With PET-OMat-S (machine-learned potential), we obtain for Ta5W2C7 (tantalum tungsten carbide) [R-3m] a formation energy of -0.38 eV per atom.
With DFT (r2SCAN), we obtain for AlB2 [P6/mmm] (on the lattice of MgB2) a density of states at the Fermi level of 0.131 states/eV per atom.
Calculations on Bi1 Ca1 Mg2 P1 [P3m1] with PET-OMat-S+D3(BJ) (machine-learned potential) yield a lowest optical phonon at the zone centre (negative if imaginary) of 102.3 cm⁻¹.
Calculations on a two-dimensional structure of Nb1 S1 Se1 (strained +3% along both in-plane axes) with DFT (LDA) (remark: doubtful) yield a work function of 6.01 eV.
With PET-OMat-S (machine-learned potential), we obtain for Ba4HgSnS6 (barium mercury tin sulfide) [P-3m1] (remark: without LO-TO splitting) a highest zone-center phonon of 232 cm⁻¹.
With DFT (PBE), we obtain for double perovskite Cs2AgInF6 [Fm-3m] (+3% uniaxial strain along [001]) (remark: doubtful) a hole mass (harmonic mean over directions) of 1.873 m_e.
Calculations on the Co-Ag compound CoAg [P-6m2] with EAM (force field) yield a volume of 14.3 Å³ per atom.
Calculations on GeS2 [Ibam] (-2.4% biaxial strain in the (001) plane) with PET-OMat-S+D3(BJ) (machine-learned potential) (remark: doubtful: it relaxed to a cell whose proportions differ from the given one's by over 8%) yield an energy relative to the unstrained cell of 3.374 meV/atom and a mean in-plane stress, positive in tension of -0.712 GPa.
Calculations on demicheleite-(Br) (bismuth sulfobromide) (uniaxial [010] strain of +3.6%, laterally clamped) with r²SCAN+rVV10 (remark: doubtful) yield a hole mass (harmonic mean over directions) of 1.188 m_e.
Calculations on TiNi2Sb [P63/mmc] with DFT (PBEsol) yield a density of states within about 0.2 eV of the Fermi level of 0.729 states/eV per atom.
With PET-MAD-S 1.6 (machine-learned potential), we obtain for Sc3PbC (scandium lead carbide) [Pm-3m] (-1.5% biaxial strain parallel to (001)) an energy relative to the unstrained cell of 5.910 meV/atom and a mean in-plane stress, positive in tension of -3.516 GPa.
Calculations on Cs3NbAl2C3 (cesium niobium aluminum carbide) [P-62m] with SevenNet-l3i5 (machine-learned potential) yield a formation energy of 0.40 eV per atom.
With PET-OMat-S (machine-learned potential), we obtain for GeSiO4 [Cmmm] (+1.5% biaxial strain in the (001) plane) an energy relative to the unstrained cell of 4.375 meV/atom and a mean in-plane stress, positive in tension of 5.061 GPa.
With DFT (PBEsol), we obtain for the Ac-Zn-Sn compound Ac2ZnSn [Fm-3m] (+1% biaxial strain parallel to (001)) a density of states within about 0.2 eV of the Fermi level of 0.892 states/eV per atom, a mean Fermi velocity of 3.638 10⁵ m/s, an energy relative to the unstrained cell of 0.996 meV/atom and a mean in-plane stress, positive in tension of 0.497 GPa.
With DFT (PBEsol), we obtain for the Mn-Fe-Pt-Ni compound MnFePtNi [Pmmm] (remark: not the ground state) a volume of 12.1 Å³ per atom.
Calculations on the Fe-Co-Pt compound Fe3Co2Pt [P4/mmm] with DFT (PBEsol) yield a magnetic moment of 2.00 μB per atom.